Q: What does r2SCAN on r2SCAN+rVV10 geometries give for a surface O atom (bonded to H, and to Ga of the adsorbate; accepting an H bond from O; 1.2 Å above the adsorbate-free surface's top heavy atom) beside reacted GaMe (split into GaHO (with OH from the slab, with no bond to the surface) and CH3 (on Si)) on SiO2(101) (α-cristobalite, single SiOH: 4.9 nm⁻²) (areal coverage of 0.61 per square nanometer) (remark: other products may be lower)?
A: The O Bader charge (ground state) is -1.29 e and the QTAIM charge of O in the presence of the core hole, including the hole's charge is -0.80 e.

Q: What does LAK on r2SCAN geometries give for an In atom (neighbours O at 2.04, 2.10, 2.23, 2.29, 2.33 and 2.63 Å; nearest metal Ga at 2.92 Å; 3.8 Å from the defect) at an O vacancy (charge +2; the missing O was bonded to 1 In, 1 Ga and 1 Zn; nearest metals Ga at 1.7 Å, Zn at 2.4 Å, In at 2.9 Å, Zn at 3.1 Å and In at 3.6 Å) in amorphous InGaZnO4 cooled from the melt at 270 K/ps (remark: such values missed their lab check, which had only other elements; a learned potential made the glass; the structure isn't a minimum in HSE06; the sign means little, as η is near 1)?
A: The ¹¹⁵In quadrupolar coupling constant C_Q is 181 MHz and the electric field gradient asymmetry parameter is 0.90.

Q: What does r2SCAN+rVV10 give for one Al atom on free-standing monolayer 1H-WS2 with two S vacancies, one in each face and as close as they can be (remark: not checked against measurements; assumes that the spin changes freely)?
A: The penetration barrier through the sheet from the landing site is 3.11 eV.

Task: estimate the r2SCAN+rVV10 result for an F atom (bonded to H, and to Al of the surface; donating an H bond to F) of intact adsorbed HF on amorphous Al2O3 with 7.2 F per nm² (coverage 0.90 per nm²) (remark: one small patch, and a learned potential made the glass; the surface is metastable, as it has a lower form; at best metastable, as a reacted form is lower; a bond of the surface opens).
Answer: interatomic distance between bonded F and H atoms 1.03 Å, adsorbate–substrate bond distance d(F–Al) 1.91 Å, length of the hydrogen bond donated to fluorine, measured between H and the acceptor 1.38 Å and vertical distance above the highest heavy atom of the adsorbate-free surface 0.1 Å

Task: estimate the HSE06 result for fluorine incorporated in place of oxygen in an amorphous oxide of In, Ga and Zn in the atomic ratio 1:3:6 (O site, original bond lengths 1.83 Å (Ga) and 1.94, 1.94, 2.40 Å (Zn)) (remark: a learned potential made the glass; not checked against measurements; one site in one model).
Answer: (-1/+1) CTL below the CBM -0.63 eV

Task: estimate the r2SCAN with HSE06 band edges result for the tungsten interstitial (W_i) in orthorhombic Ta3N5 (remark: a lower state may be missing; a further charge may be stable).
Answer: most positive thermodynamically stable charge state 6 e and q_min (lowest stable charge state) 1 e

Q: What does a collision-limit estimate on CCSD(T)//PBE0-D3(BJ) give for the gas-phase reaction ScCp2(SH) → ScCp2 + SH (remark: not checked against measurements)?
A: The maximum possible log10 k∞ at 200 °C, k∞ in s⁻¹ is -24.3, the maximum possible log10 k∞ at 300 °C, k∞ in s⁻¹ is -16.9 and the maximum possible log10 k∞ at 400 °C, k∞ in s⁻¹ is -11.8.

Task: estimate the HSE06 result for a Si atom (bonded to 1 H at 1.65 Å, 1 O at 1.72 Å and 3 Si at 2.39 to 2.43 Å; bonded to the added H; 2.1 Å into the Si from the interface) at interstitial H (charge -1; 3.1 Å into the Si from the interface) in a stack of atomistic model 2 of SiO2 on the (001) surface of silicon (remark: one small model of the interface).
Answer: q_IAO(Si) in the ground state 0.52 e